crystal & case & theory & remark & relaxation energy (charge 0, from the geometry of charge -1) [eV] & Huang Rhys factor (charge 0, from the geometry of charge -1) & effective phonon energy (charge 0, along the 0/-1 configuration coordinate) [meV] & relaxation energy (charge -1, from the geometry of charge 0) [eV] & Huang Rhys factor (charge -1, from the geometry of charge 0) & effective phonon energy (charge -1, along the 0/-1 configuration coordinate) [meV] \\
\hline
4H-CSi & defect pair of S at the C position and a Si vacancy (S_C–V_Si), on the hexagonal site of C and the quasi-cubic site of Si, net spin 2 μB at charge 0 and 1 μB at charge -1 & DD-r2SCAN & the spin is unsure; such values missed their lab check & 0.37 & 5.2 & 63 & 0.38 & 5.2 & 66 \\
Si & defect pair of a Bi substitutional and the C interstitial (Bi_Si–C_i), net spin 1 μB at charge 0 and 0 μB at charge -1 & HISS & such values missed their lab check & 0.12 & 4.0 & 31 & 0.12 & 3.9 & 31 \\